Simulation summary

compound & symmetry & case & theory & density of states within about 0.4 eV of the Fermi energy [states/eV per atom] & DOS spin polarization near EF [%] & total magnetization of the cell [Bohr magnetons] & maximum local spin moment [Bohr magnetons] \\
\hline
tetragonal CrN₃TiZr & I4mm & neutral antisite Cr on the Zr sublattice (Cr(Zr)), cell size N_atoms = 30 & LDA & 0.409 & -0.55 & 14.06 & 2.374 \\